Calculated properties

* CoPtIrO6 (space group P-31c): r2SCAN+U (remark: may be too low, without LO-TO splitting) highest phonon frequency ω_max 658 cm⁻¹
* tetragonal Zn4BeS5 (space group I-4m2, #119): r2SCAN highest phonon frequency ω_max 581 cm⁻¹, highest zone-center longitudinal optical phonon frequency 581 cm⁻¹, centroid of the phonon DOS 246 cm⁻¹, Debye temperature from the first moment of the phonon density of states 471 K, widest phononic band gap 15 cm⁻¹, zero-point energy correction 45.7 meV per atom